When a neutral Cu-on-Ga antisite (next to 6 Cu) in Hf2NiCu3Ga2 in P3m1 (32-atom cell) is calculated with rev-vdW-DF2, the density of states within about 0.4 eV of the Fermi level is 0.490 states/eV per atom.
When Hf2WTiC4 in R3m is calculated with mBEEF, the density of states within about 0.4 eV of the Fermi level is 0.229 states/eV per atom.